Calculated properties

We ran r2SCAN+U on Ca1 Co1 O6 Te1 (space group Cc, #9) and found that its energy above hull (E_hull) is 7 meV/atom, its density is 4.87 g/cm³ and its ΔE_f with SOC is -1.700 eV per atom.
We ran r2SCAN+rVV10 on C14H10ClN3S (space group P-1, #2) and found that its bulk modulus divided by modulus of rigidity is 2.09, its longitudinal elastic wave velocity (v_l) is 3.16 km/s, its S-wave velocity V_S is 1.71 km/s, its mean acoustic wave velocity is 1.91 km/s, its Debye characteristic temperature is 253 K and its glass limit of κ_lat is 0.73 W/(m K).
When ordered Ba0.25Sr0.75Te (space group Pm-3m, #221) is calculated with r2SCAN+rVV10, the calculated smallest direct band-gap energy E_g,dir is 2.02 eV and the calculated band gap with SOC is 1.75 eV.
We ran r2SCAN+rVV10 shifted to the HSE06 gap on Cs2 S1 Te2 V1 (space group C2/m, #12) and found that its refractive index at 589 nm for light polarized along b is 2.11, its refractive index n at 4° from [100] (λ = 589 nm) is 2.72 and its n(589 nm) nearly ⊥ ab is 2.82.
When CaLa4P5 (space group Immm) is calculated with r2SCAN+rVV10, the average Bader volume of Ca is 14.4 Å3, the average Bader volume of La is 22.2 Å3 and the average Bader volume of P is 33.8 Å3.
When B1 Co1 W1 (space group P2_1/m, #11) is calculated with r2SCAN, the worst-axis resistivity scaling figure of merit ρ_0 × λ is 40.4 ×10⁻¹⁶ Ω m².
When Er1 Nd1 Se3 (space group Cmcm, #63) is calculated with HSE06 (remark: 4f levels left out), the calculated band gap is 1.08 eV.
When Li8 Np1 Te6 (space group R-3, #148) is calculated with r2SCAN+rVV10, the valence-band separation E_v1 − E_v2 within the VBM spin channel is 0.00 eV.
When F8 Ge2 Hf1 (space group C2/m, #12) is calculated with r2SCAN+rVV10, the average Bader charge of Hf is 2.93 e, the average Bader charge of Ge is 1.57 e and the average Bader charge of F is -0.76 e.
We ran r2SCAN on Mo3 Ti1 V1 W1 (space group P2_1/m, #11) and found that its nearest-neighbour V–Mo distance is 2.65 Å, its Mo–Mo nearest-neighbor distance is 2.66 Å, its nearest-neighbour W–Mo distance is 2.68 Å and its nearest-neighbour Ti–Mo distance is 2.73 Å.
We ran r2SCAN on Cu1 Ni4 Pd1 (space group C2/m, #12) and found that its magnetic moment is 0.52 μB per atom.
When As4 Hf2 Ni3 Pd1 Zr1 (space group Pm, #6) is calculated with r2SCAN, the Fermi-level DOS projected onto Hf 5d orbitals (per eV per Hf atom) is 0.17, the Fermi-level DOS projected onto Zr 4d orbitals (per eV per Zr atom) is 0.25, the Fermi-level DOS projected onto Ni 3d orbitals (per eV per Ni atom) is 0.15, the Fermi-level DOS projected onto Pd 4d orbitals (per eV per Pd atom) is 0.057, the Fermi-level DOS projected onto As 4s orbitals (per eV per As atom) is 0.005 and the Fermi-level DOS projected onto As 4p orbitals (per eV per As atom) is 0.062.
We ran r2SCAN+rVV10 on In1 Pa1 Se4 Tl2 (space group P2/m, #10) and found that its EFG tensor eigenvalue V_zz for In is 3.17 ×10²¹ V/m², its In quadrupolar asymmetry parameter η_Q is 0.14, its In quadrupolar coupling constant C_Q (absolute value) is 59.1 MHz and its highest zero-field quadrupole resonance frequency of the In nuclei is 9.83 MHz.
We ran HSE06 on La1 N3 V1 (space group P1, #1) and found that its calculated smallest direct band-gap energy E_g,dir is 2.24 eV and its calculated band gap with SOC is 2.03 eV.
We ran r2SCAN shifted to the HSE06 gap on Hg2 O4 W1 (space group C2/c, #15) and found that its static index of refraction (electronic only) is 2.37, its ε_∞ is 5.64, its n(589 nm) is 2.53, its birefringence in the long-wavelength limit is 0.391, its Δn(589 nm) is 0.521 and its ν_d is 10.
We ran r2SCAN+rVV10 on As1 Hg1 Sb1 Sn3 (space group P2_1/m, #11) and found that its Sb 5s electron count per atom (filled states) is 1.7, its antimony 5s band centre (filled states only, Fermi level at zero) is -9.33 eV, its Sb 5p electron count per atom (filled states) is 3.4, its antimony 5p band centre (filled states only, Fermi level at zero) is -3.29 eV, its As 4s electron count per atom (filled states) is 1.7 and its arsenic 4s band centre (filled states only, Fermi level at zero) is -10.91 eV.
We ran r2SCAN on TaCr2 (space group Fd-3m) and found that its spectral reflectance R(λ) at 450 nm is 66 %, its spectral reflectance R(λ) at 550 nm is 65 %, its spectral reflectance R(λ) at 633 nm is 64 % and its spectral reflectance R(λ) at 650 nm is 64 %.
When Mo5 Pt4 (space group I4/mmm, #139) is calculated with r2SCAN, the width of the energy range where the principal components of Re ε differ in sign is 0.00 eV and the average interband ε₂ between 800 and 2500 nm is 81.
We ran r2SCAN+rVV10 on NaLuP2Se6 (space group P-31c) and found that its m_e* is 1.40 m_0.
When ScPdCu4 (space group F-43m) is calculated with r2SCAN, the Cu–Cu nearest-neighbor distance is 2.41 Å, the nearest-neighbour Pd–Cu distance is 2.84 Å and the nearest-neighbour Sc–Cu distance is 2.84 Å.
When Nb2Rh4Zn3 (space group C2/m) is calculated with r2SCAN, the 46 component of the elastic stiffness tensor in Voigt notation is 9.4 GPa.
When As2 Be3 O8 (space group C2/c, #15) is calculated with r2SCAN with spin–orbit coupling, the SOC-induced valence-band spin splitting is 0.00 meV, the spin-splitting coefficient α_VB is 0.00 eV Å, the conduction-band spin splitting Δ_c is 0.00 meV and the CB spin-splitting coefficient α is 0.00 eV Å.
We ran r2SCAN+rVV10 on C13H3BBr6F2N2S (space group P-1, #2) and found that its EFG tensor eigenvalue V_zz for B is -0.084 ×10²¹ V/m², its B quadrupolar asymmetry parameter η_Q is 0.49, its B quadrupolar coupling constant C_Q (absolute value) is 0.083 MHz, its highest zero-field quadrupole resonance frequency of the B nuclei is 0.043 MHz, its EFG tensor eigenvalue V_zz for S is 18.0 ×10²¹ V/m² and its S quadrupolar asymmetry parameter η_Q is 0.65.
We ran HSE06 on Cr3 Cs3 Nd1 O12 (space group C2/c, #15) (remark: 4f levels left out) and found that its calculated band gap is 4.03 eV.
We ran r2SCAN on BaTb2ZnO5 (space group Pnma) and found that its average Bader volume of Ba is 22.9 Å3, its average Bader volume of Tb is 13.4 Å3, its average Bader volume of Zn is 9.4 Å3 and its average Bader volume of O is 13.3 Å3.
When the 99Ru Mössbauer spectrum of Sr2LuRuO6 (space group P21/c) is calculated with r2SCAN, the isomer shift at Ru nuclei with respect to a metallic Ru absorber is 0.07 mm/s, the Ru quadrupole coupling constant is 0.03 mm/s, the EFG tensor eigenvalue V_zz for Ru is 0.38 ×10²¹ V/m² and the Ru quadrupolar asymmetry parameter η_Q is 1.
When K2Si2O5 (space group Cc) is calculated with r2SCAN shifted to the HSE06 gap, the static index of refraction (electronic only) is 1.53, the ε_∞ is 2.34, the n(589 nm) is 1.54, the birefringence in the long-wavelength limit is 0.010, the Δn(589 nm) is 0.010 and the ν_d is 74. Measurements on K2Si2O5 (amorphous) find a refractive index of 1.513 (at 589 nm).
When Ra2CaPoO6 (space group Fm-3m) is calculated with r2SCAN, the r2SCAN band gap before spin-orbit correction is 2.09 eV.
When MgAu3In (space group P21/m) is calculated with r2SCAN, the average interband ε₂ between 800 and 2500 nm is 42.
We ran r2SCAN on Mn1 Ni3 Pt12 (space group P4/mmm, #123) and found that its atomic volume is 14.5 Å3/atom.
We ran r2SCAN on Ag4 Mg3 Sc1 (space group P4/mmm, #123) and found that its imaginary part of the interband dielectric function at 3 eV is 6.9 and its imaginary part of the interband dielectric function at 5 eV is 3.9.
We ran HSE06 on C4H4O4 (space group P2_1/c, #14) and found that its calculated smallest direct band-gap energy E_g,dir is 4.52 eV and its calculated band gap with SOC is 4.45 eV.